Formula; System; Functional; Remark; Surface energy [J/m²]
(110) surface of tetragonal (P42/nmc) HfO2; indexed on the primitive cell, bare, lowest termination found; r²SCAN+rVV10; not checked against measurements; 2.07
(001) face of Hf0.5Zr0.5O2 in the polar o-phase (Pca2_1); polar axis c, with water at a chemical potential of -1.5 eV from a free molecule's energy at 0 K, lowest termination found, mean of both sides, with H⁺ taken off on the polarization's positive face and H⁺ added on its negative one; r²SCAN+rVV10; this method missed its lab check; 1.63